DFT results

hybrid DFT (HSE06) predicts that orthorhombic MoWGe2Si2 (Amm2, orthorhombic) (remark: doubtful: it includes the strain energy of another functional's geometry) has an energy of mixing ΔE_mix (reference states: WGeSi and MoGeSi, both in space group Fmm2) of -2.083 meV/atom.